{"formula": "AuAgSn8", "sg": "C222", "case": "-0.75% biaxial strain in the (001) plane", "xc": "SevenNet-l3i5 (machine-learned potential)", "strain energy Es [meV/atom]": 0.502, "average in-plane stress (σxx + σyy)/2 (tensile > 0) [GPa]": -0.413}
{"formula": "TiZr₂HfSi₈", "sg": "No. 38", "xc": "MACE-MPA-0 (machine-learned potential)", "Hill shear modulus [GPa]": 100.8, "E_Hill [GPa]": 244.9}
{"formula": "Li2VCoS4", "sg": "C2/m", "xc": "SevenNet-0 (machine-learned potential)", "volume [Å^3/atom]": 14.9}
{"formula": "VCs₂Cl₃Br₃", "sg": "No. 160", "case": "at p = 3 GPa", "xc": "PBEsol", "volume [Å^3/atom]": 26.5}